DFT results

AlBiSe2 (aluminum bismuth selenide) [C2/c] / DFT (PBEsol) / heat of formation: -0.59 eV/atom
intermetallic HfZrLiAg [P4mm] / DFT (PBEsol) / ρλ along the c-axis: 14.94 10⁻¹⁶ Ω m²
MoAlGe (molybdenum aluminum germanide) [P3_212], in the MoSiGe lattice / r2SCAN meta-GGA (remark: without LO-TO splitting) / highest phonon wavenumber at q = 0 (without LO–TO splitting): 383 1/cm
Pb3ZnS2Te2 [R3m] / HSE06 hybrid DFT / density: 5.792 g/cc / mean nearest-neighbor separation: 2.749 angstrom / cell length a: 4.363 angstrom / lattice parameter c: 52.51 angstrom / mean distance between the lead site and the 4 closest atoms: 2.999 angstrom
VWCN [P3m1], uniaxial [11-20] strain of +0.8% / r2SCAN meta-GGA (remark: doubtful: the differences between the cells may be largely numerical noise or rounding) / isotropically averaged Drude plasma energy: 1.926 eV / ρ × λ (directional average): 41.85 10⁻¹⁶ Ω m²
intermetallic TaNbAl4 [F-43m] / HSE06 hybrid DFT / calculated band gap: 0.00 eV
Al2Ga2SnAs2Se [C2] / HSE06 hybrid DFT / density: 4.500 g/cc / mean nearest-neighbor separation: 2.501 angstrom / cell length a: 13.08 angstrom / lattice parameter b: 5.822 angstrom / lattice parameter c: 5.823 angstrom / conventional unit-cell parameter β: 115.8 degrees
AlBAs2 [R3m] / DFT (PBEsol) / frequency of the lowest Γ-point optical mode (negative values denote imaginary frequencies): 54.92 1/cm